Simulation summary

When a sheet of MoS2Se2W (uniaxially strained by +3.2% along a shortest lattice vector) is calculated with rev-vdW-DF2, the ionization potential is 5.67 eV. We ran LDA on a sheet of boron antimonide and found that its ionization potential is 4.70 eV. We ran SCAN on a sheet of molybdenum ditelluride and found that its ionization potential is 4.99 eV. When a sheet of In4SSeTe2 is calculated with r²SCAN (remark: doubtful), the ionization potential is 5.45 eV. When a sheet of Hf3S8Zr is calculated with LAK, the ionization potential is 6.91 eV. When a sheet of BiSbSnTe4 is calculated with r²SCAN (remark: doubtful), the ionization potential is 5.19 eV. We ran PW91 on a sheet of gallium(II) sulfide (+1.6% uniaxial strain along the shortest lattice vector, other dimensions fixed) and found that its ionization potential is 6.24 eV. When a sheet of antimony sulfide is calculated with HSEsol, the ionization potential is 5.78 eV.